Calculated properties

| compound | symmetry | case | method | result |
|---|---|---|---|---|
| monoclinic Ba1 Cu1 F7 Mg1 | P21/c, #14 | 300 K | DFT (r2SCAN) | cubic anharmonic force as a percentage of the harmonic force at classical thermal displacements 19; four-phonon scattering as a percentage of all scattering of heat-carrying phonons 6; percent of lattice heat conduction due to interband phonon tunneling 19 |
| monoclinic Li2 Ni1 O3 | C2/m, #12 | 300 K | r2SCAN+U | cubic anharmonic force as a percentage of the harmonic force at classical thermal displacements 15; four-phonon scattering as a percentage of all scattering of heat-carrying phonons 13; percent of lattice heat conduction due to interband phonon tunneling 5 |
| trigonal Cr1 O6 Sc1 Te1 | P-31c, #163 | 600 K | r2SCAN+U | cubic anharmonic force as a percentage of the harmonic force at classical thermal displacements 18; four-phonon scattering as a percentage of all scattering of heat-carrying phonons 5; percent of lattice heat conduction due to interband phonon tunneling 7 |
| MgZnTi2O6 | R3 | at 300 K | DFT (r2SCAN) | cubic anharmonic force as a percentage of the harmonic force at classical thermal displacements 15; four-phonon scattering as a percentage of all scattering of heat-carrying phonons 9; percent of lattice heat conduction due to interband phonon tunneling 9 |
| orthorhombic Li1 Ra1 S3 Y1 | Cmcm, #63 | 300 K | DFT (r2SCAN) | cubic anharmonic force as a percentage of the harmonic force at classical thermal displacements 18; four-phonon scattering as a percentage of all scattering of heat-carrying phonons 9; percent of lattice heat conduction due to interband phonon tunneling 5 |
| tetragonal S4 Sn1 Zn2 | I-42m, #121 | 600 K | DFT (r2SCAN) | cubic anharmonic force as a percentage of the harmonic force at classical thermal displacements 26; four-phonon scattering as a percentage of all scattering of heat-carrying phonons 18; percent of lattice heat conduction due to interband phonon tunneling 2 |
| orthorhombic As1 Cd1 P1 Sn1 | I212121, #24 | 600 K | r2SCAN+rVV10 | cubic anharmonic force as a percentage of the harmonic force at classical thermal displacements 26; four-phonon scattering as a percentage of all scattering of heat-carrying phonons 30; percent of lattice heat conduction due to interband phonon tunneling 2 |
| cubic Ir1 Mn1 Sn1 Ti1 | F-43m, #216 | 600 K | DFT (r2SCAN) | cubic anharmonic force as a percentage of the harmonic force at classical thermal displacements 27; four-phonon scattering as a percentage of all scattering of heat-carrying phonons 15; percent of lattice heat conduction due to interband phonon tunneling 16 |
| Mg6ZnMnO8 | P4/mmm | at 300 K | r2SCAN+U | cubic anharmonic force as a percentage of the harmonic force at classical thermal displacements 14; four-phonon scattering as a percentage of all scattering of heat-carrying phonons 7 |
| monoclinic B2 Ba1 S4 | P21/c, #14 | 600 K | DFT (r2SCAN) | cubic anharmonic force as a percentage of the harmonic force at classical thermal displacements 21; four-phonon scattering as a percentage of all scattering of heat-carrying phonons 10; percent of lattice heat conduction due to interband phonon tunneling 25 |
| RbBa4Sb3O | I4/mcm | at 300 K | r2SCAN+rVV10 | cubic anharmonic force as a percentage of the harmonic force at classical thermal displacements 21; four-phonon scattering as a percentage of all scattering of heat-carrying phonons 14; percent of lattice heat conduction due to interband phonon tunneling 11 |
| Ba2FeNbO6 | P63/mmc | at 300 K | r2SCAN+U | cubic anharmonic force as a percentage of the harmonic force at classical thermal displacements 14; four-phonon scattering as a percentage of all scattering of heat-carrying phonons 7; percent of lattice heat conduction due to interband phonon tunneling 21 |
| hexagonal Al1 C1 O1 Y1 | P63mc, #186 | 300 K | DFT (r2SCAN) | cubic anharmonic force as a percentage of the harmonic force at classical thermal displacements 14; four-phonon scattering as a percentage of all scattering of heat-carrying phonons 3; percent of lattice heat conduction due to interband phonon tunneling 1 |
| CsSm2Ag3Te5 | Cmcm | at 300 K | r2SCAN+rVV10 | cubic anharmonic force as a percentage of the harmonic force at classical thermal displacements 24; four-phonon scattering as a percentage of all scattering of heat-carrying phonons 12; percent of lattice heat conduction due to interband phonon tunneling 23 |
| tetragonal Cu1 O1 | P42/mmc, #131 | 600 K | DFT (r2SCAN) | cubic anharmonic force as a percentage of the harmonic force at classical thermal displacements 25; four-phonon scattering as a percentage of all scattering of heat-carrying phonons 21; percent of lattice heat conduction due to interband phonon tunneling 2 |
| Fe3(PO4)2(OH)2 | P21/c | at 600 K | r2SCAN+U | cubic anharmonic force as a percentage of the harmonic force at classical thermal displacements 21; four-phonon scattering as a percentage of all scattering of heat-carrying phonons 29; percent of lattice heat conduction due to interband phonon tunneling 47 |
| hexagonal Ga1 I3 O9 | P63, #173 | 600 K | DFT (r2SCAN) | cubic anharmonic force as a percentage of the harmonic force at classical thermal displacements 22; four-phonon scattering as a percentage of all scattering of heat-carrying phonons 18; percent of lattice heat conduction due to interband phonon tunneling 40 |
| inverse spinel CuGa2O4 | Imma, #74 | 600 K | DFT (r2SCAN) | cubic anharmonic force as a percentage of the harmonic force at classical thermal displacements 23; four-phonon scattering as a percentage of all scattering of heat-carrying phonons 9; percent of lattice heat conduction due to interband phonon tunneling 7 |
| monoclinic Ba1 Cu1 O3 Sr1 | C2/m, #12 | 300 K | DFT (r2SCAN) | cubic anharmonic force as a percentage of the harmonic force at classical thermal displacements 18; four-phonon scattering as a percentage of all scattering of heat-carrying phonons 4; percent of lattice heat conduction due to interband phonon tunneling 6 |
| Cu2MgO3 | Pmmn | at 300 K | DFT (r2SCAN) | cubic anharmonic force as a percentage of the harmonic force at classical thermal displacements 19; four-phonon scattering as a percentage of all scattering of heat-carrying phonons 6; percent of lattice heat conduction due to interband phonon tunneling 2 |
| vaterite-type GdBO3 | C2/c, #15 | 300 K | DFT (r2SCAN) | cubic anharmonic force as a percentage of the harmonic force at classical thermal displacements 12; four-phonon scattering as a percentage of all scattering of heat-carrying phonons 4; percent of lattice heat conduction due to interband phonon tunneling 5 |
| TlV3O6(SeO3)2 | P63 | at 600 K | r2SCAN+rVV10 | cubic anharmonic force as a percentage of the harmonic force at classical thermal displacements 20; four-phonon scattering as a percentage of all scattering of heat-carrying phonons 15; percent of lattice heat conduction due to interband phonon tunneling 59 |
| monoclinic Cs3 Ga1 Se3 | P21/c, #14 | 300 K | r2SCAN+rVV10 | cubic anharmonic force as a percentage of the harmonic force at classical thermal displacements 25; four-phonon scattering as a percentage of all scattering of heat-carrying phonons 17; percent of lattice heat conduction due to interband phonon tunneling 44 |
| tetragonal Al2 As1 Cu1 Se2 | I-4m2, #119 | 300 K | DFT (r2SCAN) | cubic anharmonic force as a percentage of the harmonic force at classical thermal displacements 19; four-phonon scattering as a percentage of all scattering of heat-carrying phonons 16; percent of lattice heat conduction due to interband phonon tunneling 1 |